Computed values

LaPt₄B₄ [P4₂/n]; DFT-PBE; bulk modulus: 191 GPa
Mg(OH)F [Pnma]; DFT-r2SCAN; formation energy: -2.62 eV per atom
Cs₃Fe₄(PO₄)₄ [P1]; DFT-r2SCAN; density: 3.59 g/cm³; cohesive energy: 5.10 eV/atom; states at Fermi level: 0.455 per eV per atom
CuAu-ordered CuAlSe2 [P-4m2]; DFT-HSE06; formation energy: -0.80 eV per atom
PaRhP [P6₃/mmc]; r2SCAN+rVV10; density: 11.11 g/cm³; cohesive energy: 6.66 eV/atom; states at Fermi level: 0.552 per eV per atom
Sc7Cl10 [C2/m]; DFT-r2SCAN; largest atomic moment: 0.25 μB; magnetisation: 0.00 T; size of the spin polarisation at Fermi level: 0.0 %; lead of parallel spins over the best other order: -20 meV per magnetic atom
Mn₃SiC [R-3m]; DFT-r2SCAN; volume: 12.1 Å³ per atom
LiBa₃Rh [P6₃/mmc]; r2SCAN+rVV10, at 300 K with vibrations; volume at 300 K with vibrations by r2SCAN: 43.27 Å³ per atom